We ran r2SCAN+rVV10 on triclinic C₁₄H₁₅IO₄S (space group P-1) and found that its calculated lowest direct bandgap is 3.68 eV and its bandgap calculated with spin–orbit coupling (SOC) is 3.59 eV.
We ran hybrid DFT (HSE06) on tetragonal CoFeRhS₄ (space group P4₁22) and found that its calculated lowest direct bandgap is 1.14 eV.
When monoclinic Sr₉Cu₂Zn₄O₁₄ (space group C2/m) is calculated with hybrid DFT (HSE06), the calculated lowest direct bandgap is 3.68 eV and the bandgap calculated with spin–orbit coupling (SOC) is 3.61 eV.
When monoclinic Cs₄NpCl₇ (space group C2/m) is calculated with r2SCAN+rVV10, the calculated lowest direct bandgap is 1.86 eV and the bandgap calculated with spin–orbit coupling (SOC) is 1.74 eV.
We ran hybrid DFT (HSE06) on orthorhombic silicon(II) chloride (space group Pnma) and found that its calculated lowest direct bandgap is 2.85 eV and its bandgap calculated with spin–orbit coupling (SOC) is 2.77 eV.
When triclinic C₂₀H₁₂Br₂N₂ (space group P-1) is calculated with hybrid DFT (HSE06), the calculated lowest direct bandgap is 3.38 eV and the bandgap calculated with spin–orbit coupling (SOC) is 3.28 eV.
When monoclinic Cu₂ZrSe₃ (space group C2/m) is calculated with hybrid DFT (HSE06), the calculated lowest direct bandgap is 1.31 eV and the bandgap calculated with spin–orbit coupling (SOC) is 1.03 eV.
When rhombohedral EuGa₂As₂O₇ (space group R32) is calculated with hybrid DFT (HSE06), the calculated lowest direct bandgap is 2.71 eV.
When cubic Cs₂NbBr₆ (space group Fm-3m) is calculated with r2SCAN+rVV10, the calculated lowest direct bandgap is 0.49 eV.
When rhombohedral Ta₂W₂O₁₁ (space group R-3m) is calculated with hybrid DFT (HSE06), the calculated lowest direct bandgap is 4.34 eV, the bandgap calculated with spin–orbit coupling (SOC) is 4.20 eV and the calculated min. direct gap (incl. SOC) is 4.20 eV.
When orthorhombic Na₂GeAs₂ (space group Ibam) is calculated with hybrid DFT (HSE06), the calculated lowest direct bandgap is 1.31 eV and the bandgap calculated with spin–orbit coupling (SOC) is 1.03 eV.
When LiSr2C3H (space group P4/mbm) is calculated with hybrid DFT (HSE06), the calculated lowest direct bandgap is 2.37 eV and the bandgap calculated with spin–orbit coupling (SOC) is 1.95 eV.
We ran hybrid DFT (HSE06) on tetragonal Sr₂EuCu₂RuO₈ (space group P4/mmm) and found that its calculated lowest direct bandgap is 1.65 eV.
We ran hybrid DFT (HSE06) on cubic Li₆CoCl₈ (space group Fm-3m) and found that its calculated lowest direct bandgap is 4.41 eV.
We ran hybrid DFT (HSE06) on triclinic C₁₃H₂₁BrMgO (space group P-1) and found that its calculated lowest direct bandgap is 5.12 eV and its bandgap calculated with spin–orbit coupling (SOC) is 5.10 eV.
We ran hybrid DFT (HSE06) on trigonal BaLaIrO₆ (space group P312) and found that its calculated lowest direct bandgap is 0.44 eV.
When monoclinic Na₂CdUS₄ (space group P2/m) is calculated with hybrid DFT (HSE06), the calculated lowest direct bandgap is 2.65 eV.
We ran hybrid DFT (HSE06) on MnW(PO4)2 (space group P21/m) and found that its calculated lowest direct bandgap is 1.89 eV.
We ran hybrid DFT (HSE06) on Ac3Mg2TaO9 (space group P-3m1) and found that its calculated lowest direct bandgap is 4.87 eV, its bandgap calculated with spin–orbit coupling (SOC) is 4.77 eV and its calculated min. direct gap (incl. SOC) is 4.77 eV.
We ran r2SCAN+rVV10 on monoclinic Fr₅NpO₆ (space group C2/m) and found that its calculated lowest direct bandgap is 1.50 eV, its bandgap calculated with spin–orbit coupling (SOC) is 1.20 eV and its calculated min. direct gap (incl. SOC) is 1.22 eV.
When C7H3NO6U (space group P212121) is calculated with hybrid DFT (HSE06), the calculated lowest direct bandgap is 4.69 eV, the bandgap calculated with spin–orbit coupling (SOC) is 4.44 eV and the calculated min. direct gap (incl. SOC) is 4.45 eV.
When orthorhombic C₄H₄AgF₄N₂NbO (space group Cmce) is calculated with hybrid DFT (HSE06), the calculated lowest direct bandgap is 2.77 eV and the bandgap calculated with spin–orbit coupling (SOC) is 2.75 eV.
We ran DFT (r2SCAN) on beta-Cd₂(OH)₃Cl and found that its calculated lowest direct bandgap is 2.68 eV.
We ran hybrid DFT (HSE06) on rhombohedral CsBe₂NpCl₈ (space group R-3) and found that its calculated lowest direct bandgap is 3.89 eV.